First-principles data

1. Mn-doped Σ7 (21-30)[0001] symmetric tilt grain boundary of hcp Ru, 1 solute atom per 0.61 nm²: RPBE (remark: only its sign in r2SCAN was checked against measurements; the host has moments that may be an artifact) change in Griffith work of interfacial separation per solute atom (Rice-Wang, negative if embrittling), solute at the energetically preferred site on either fracture surface -0.44 eV
2. Σ3 (111)[1-10] symmetric tilt grain boundary in fcc Cu: r2SCAN meta-GGA (remark: not checked against measurements) interfacial work of separation 3.15 J/m²